DFT results

Calculations on CH$_{3}$OH* dissociation to CH$_{3}$O* + H* on F/Mo(110) with 10.7 F atoms/nm² (cell cross-section 1.12 nm^2) with harmonic transition-state theory on optB88-vdW//rev-vdW-DF2 (remark: the same calculation in rev-vdW-DF2 missed its lab check on clean surfaces' barriers; the layer has a lower arrangement that the search missed; the barrier may be too high, as the path starts above the reactants' lowest state; counts from the reactant's rearranged layer; the top may be too high, as its layer is in a higher form than the reactant's; any barrier to entering the layer is left out) yield a log10 of the probability of reaction per impinging gas molecule at 300 °C, provided the layer does not block it of -0.6.
With harmonic transition-state theory on r2SCAN+rVV10//rev-vdW-DF2, we obtain for *N$_{2}$H$_{4}$ → *NH$_{2}$NH + *H on NH*-precovered Rh(111), 4.0 NH* nm⁻² (cell cross-section 1.01 nm^2) (remark: the same calculation in rev-vdW-DF2 missed its lab check on clean surfaces' barriers; any barrier to entering the layer is left out; the slab's lower magnetic state isn't used) a log10 of the probability of reaction per impinging gas molecule at 300 °C, provided the layer does not block it of 0.0.
With harmonic transition-state theory on rev-vdW-DF2, we obtain for the reaction Ru(dmbd)(CO)3* → Ru(CO)3* + dmbd* on Ru(0001) precovered with 0.6 dmbd per nm² (1.59 nm² cell, dmbd: 2,3-dimethylbutadiene) (remark: this method missed its lab check on clean surfaces' barriers; DFT didn't follow the whole path; may be too fast, as any rise to the separated fragments isn't counted) a log10 of the probability of reaction per impinging gas molecule at 300 °C, provided the layer does not block it of 0.0.
With harmonic transition-state theory on r2SCAN+rVV10//rev-vdW-DF2, we obtain for the reaction Al(acac)I2* → AlI2* + acac* on Al-terminated θ-CuAl2(001) (acac: acetylacetonate) (remark: the same calculation in rev-vdW-DF2 missed its lab check on barriers; DFT didn't follow the whole path) a log10 of the reaction probability per incident gas molecule at 300 °C of 0.0.
With harmonic transition-state theory on RPBE//rev-vdW-DF2, we obtain for the elementary step N$_{2}$* → 2 N* on the Si termination of tetragonal MoSi$_{2}$(112) at a precoverage of 9.7 N nm⁻² (cell cross-section 1.24 nm^2) (remark: the layer has a lower arrangement that the search missed; the surface itself rearranges; may include a further rebuilding of the surface) a log10 of the probability of reaction per impinging gas molecule at 300 °C, provided the layer does not block it of -19.7.
With harmonic transition-state theory on RPBE//rev-vdW-DF2, we obtain for Al(CH$_{2}$CHCH$_{2}$)I$_{2}$(ads) → AlI$_{2}$(ads) + CH$_{2}$CHCH$_{2}$(ads) on mixed-terminated (Al/Co) CoAl(110) (remark: only an estimate, as no saddle converged) a log10 of the reaction probability per incident gas molecule at 300 °C of 0.0.
Calculations on the reaction Si2H6* → SiH3SiH2* + H* on Si-terminated C54-TiSi2(111) precovered with 10.3 Cl per nm² (1.36 nm² cell) with harmonic transition-state theory on RPBE//rev-vdW-DF2 (remark: the layer has a lower arrangement that the search missed; the barrier may be too high, as the path starts above the reactants' lowest state; the surface itself rearranges; counts from the reactant's rearranged layer; the top may be too high, as its layer is in a higher form than the reactant's; may include a further rebuilding of the surface) yield a log10 of the probability of reaction per impinging gas molecule at 300 °C, provided the layer does not block it of -26.1.
Calculations on the reaction NH3* → NH2* + H* on Ir(111) precovered with 1.2 (MeCp) per nm² (1.61 nm² cell) with harmonic transition-state theory on RPBE//rev-vdW-DF2 (remark: any barrier to entering the layer is left out) yield a log10 of the probability of reaction per impinging gas molecule at 300 °C, provided the layer does not block it of -9.0.
With harmonic transition-state theory on optB88-vdW//rev-vdW-DF2, we obtain for the reaction Si3H8* → SiH3SiHSiH3* + H* on Ru/Si-terminated CsCl-type RuSi(110) precovered with 1.2 dmbd per nm² (1.7 nm² cell, dmbd: 2,3-dimethylbutadiene) (remark: the same calculation in rev-vdW-DF2 missed its lab check on clean surfaces' barriers; the surface itself rearranges) a log10 of the probability of reaction per impinging gas molecule at 300 °C, provided the layer does not block it of 0.0.
Calculations on the reaction AlH2(CH2CHCH2)* → AlH2* + CH2CHCH2* on Al/Ir-terminated IrAl(110) with harmonic transition-state theory on RPBE//rev-vdW-DF2 (remark: the barrier may be far too high, as the path may not begin at the reactant's lowest pose; an earlier saddle may be higher) yield a log10 of the reaction probability per incident gas molecule at 300 °C of 0.0.